r²SCAN0 predicts that Cs2MnCl5Br [I4mm] has a largest spin moment on one atom of 3.418 μB.
GW (G0W0@r²SCAN) predicts that KNa5H4F2 [Cm] has a calculated band gap of 6.56 eV.
GLLB-SC gives HgF2 [Pnma] (uniaxial strain ∥ [100]: +3%, transverse dimensions constant) a calculated band gap of 2.92 eV.
SevenNet-l3i5 (machine-learned potential) predicts that MgIn2Ru3Ir3Sn3 [Imm2] has a bulk modulus of 150 GPa.